First-principles data

TaN (110) (rock salt type) with a CoAl (110) overlayer
functional: r2SCAN+rVV10
interfacial distance: 2.13 angstrom

SiO<sub>2</sub> (110) (rutile type) with a Sn (100) overlayer
functional: r2SCAN+rVV10
interfacial distance: 2.27 angstrom

rock salt-structured KCl (001) with a Mo (110) overlayer
functional: r2SCAN+rVV10
interfacial distance: 2.91 angstrom

scheelite-structured BaWO<sub>4</sub> (001) with a Cu (111) overlayer
functional: r2SCAN+rVV10
interfacial distance: 2.23 angstrom